{"compound": "third transition state in the aqueous cleavage of the Si-N bond of Si(NH2)2-NH in the ring Si(NH2)2NH(SiH2NH)3 (a cluster model of silicon nitride) by HF2⁻", "system": "3 further explicit waters, etchant at 1 mol/L, associative path; at this point: Si-N breaks", "method": "ωB97M-V/SMD//B3LYP-D4", "Wiberg bond order between the central Si and the leaving N": 0.19, "IAO charge on the central Si atom [e]": 1.81, "IAO-derived partial atomic charge on the N being displaced [e]": -0.99}
{"compound": "transition state 1 of the Si(OH)₃-NHSi(OH)₃ + H₂PO₄⁻ reaction in water (Si-N cleavage, silicon nitride cluster model)", "system": "3 further explicit waters, etchant at 1 mol/L, associative path; at this point: Si-O forms", "method": "ωB97M-V/SMD//B3LYP-D4", "Wiberg bond order between the central Si and the leaving N": 0.54, "IAO charge on the central Si atom [e]": 1.88, "IAO-derived partial atomic charge on the N being displaced [e]": -0.99, "bond order (Wiberg) of the nascent Si–O bond": 0.22}
{"compound": "TS3 (aq.) of F⁻ etching of the Si-N bond in cluster Si(NH₂)₃-NH₂ modelling Si3N4", "system": "2 further explicit waters, etchant at 1 mol/L, associative path; at this point: Si-N breaks", "method": "ωB97M-V/SMD//B3LYP-D4", "Wiberg bond order between the central Si and the leaving N": 0.13, "IAO charge on the central Si atom [e]": 1.81, "IAO-derived partial atomic charge on the N being displaced [e]": -0.85}
{"compound": "third saddle point along the reaction path for Si–N bond rupture by H₃PO₄ in water-solvated SiF₃-N(CH₃)SiH₃ (cluster model for SiCN)", "system": "3 further explicit waters, etchant at 1 mol/L, associative path; at this point: Si-O forms", "method": "ωB97M-V/SMD//B3LYP-D4", "Wiberg bond order between the central Si and the leaving N": 0.48, "IAO charge on the central Si atom [e]": 1.99, "IAO-derived partial atomic charge on the N being displaced [e]": -0.80, "bond order (Wiberg) of the nascent Si–O bond": 0.06}
{"compound": "the third intermediate in the aqueous cleavage of the Si-N bond of SiF3-NHSiH3 (a cluster model of silicon nitride) by HF", "system": "6 further explicit waters, etchant at 1 mol/L, associative path; at this point: adduct", "method": "ωB97M-V/SMD//B3LYP-D4", "Wiberg bond order between the central Si and the leaving N": 0.44, "IAO charge on the central Si atom [e]": 1.98, "IAO-derived partial atomic charge on the N being displaced [e]": -0.94, "Wiberg index of the Si–O bond just formed": 0.44}
{"compound": "fifth transition state in the aqueous cleavage of the Si-N bond of Si(NH2)3-NH2 (a cluster model of silicon nitride) by H3PO4", "system": "4 further explicit waters, etchant at 1 mol/L, associative path; at this point: H transfer", "method": "ωB97M-V/SMD//B3LYP-D4", "Wiberg bond order between the central Si and the leaving N": 0.44, "IAO charge on the central Si atom [e]": 1.73, "IAO-derived partial atomic charge on the N being displaced [e]": -0.75}